PET-OMat-S (machine-learned potential) predicts that the point defect Pt_Zr× (site 1 of 2) in Zr₂SnPtSe₈ [No. 156] (36-atom cell, from the pure elements) (remark: doubtful: it includes the strain energy of another functional's geometry) has an energy of formation of 3.64 eV.
LDA predicts that NiAuSnSb (112̄0) [No. 156] (8.2 Å film) (remark: doubtful: it includes the strain energy of another functional's geometry) has an E_surf of 1.18 J m-2.